Bi2Al4O9 (space group Pbam), Vac_Al defect, site 4e at 0 0 0.26 | r²SCAN with HSE06 band edges (remark: further charges may be stable) | unpaired electrons (charge +1): 0.00 | unpaired electrons (charge -2): 1 | unpaired electrons (charge -3): 0.00
Ba4Sn3O10 (space group I4/mmm), N on O's site, site 4c at 0 0.5 0, in the growth that favours it most | r²SCAN with HSE06 band edges | formation energy with Fermi level in mid gap: 2.90 eV
α-quartz silicon dioxide (space group P3221), Na_i–S_O pair | PBE0 | transition level above valence band (0/-1): 5.93 eV
ZnMoF6 (space group C2/m) | r²SCAN+U+rVV10 | exfoliation energy: 19.6 meV/Å² | exfoliation energy: 61 meV/atom | layer ionisation energy: 7.73 eV | layer electron affinity: 5.86 eV | layer net moment: 2 μB per formula unit
Sr5Nb4O15 (space group P-3c1), (01-11) surface, ending in SrO2 (out of SrO3) over O (out of SrO3) and O, from the bulk band edges | HSE06 hybrid DFT | ionization potential: 6.2 eV
LuTiO3 (space group Pnma), (100) surface, terminated by 2 O, with Lu beneath | r²SCAN+U | surface energy: 1.4 J/m2
gallium monosulfide (space group R-3m), N_S defect, in the growth that favours it most | r²SCAN+rVV10 with HSE06 band edges | formation energy with Fermi level in mid gap: 1.40 eV
Bi2GeS4 (space group Pnma), (100) surface, S-terminated, with Ge beneath, from the bulk band edges | r²SCAN+rVV10 | ionization potential: 5.6 eV